{"formula": "Ag4Hg2Sn2SeS3Te4", "sg": "No. 8", "xc": "r²SCAN", "remark": "doubtful: it includes the strain energy of another functional's geometry", "formation energy referenced to the Fmm2 phases of Ag2HgSnSe2Te2 and Ag2HgSnS2Te2 [meV/atom]": 0.025}
{"formula": "Ag2HgSnSeSTe2", "sg": "Cm", "xc": "PET-OMAD-S (machine-learned potential)", "formation energy referenced to the Fmm2 phases of Ag2HgSnSe2Te2 and Ag2HgSnS2Te2 [meV/atom]": -1.161}
{"formula": "Ag4Hg2Sn2Se3STe4", "sg": "No. 8", "xc": "r²SCAN", "remark": "doubtful: it includes the strain energy of another functional's geometry", "formation energy referenced to the Fmm2 phases of Ag2HgSnSe2Te2 and Ag2HgSnS2Te2 [meV/atom]": -0.127}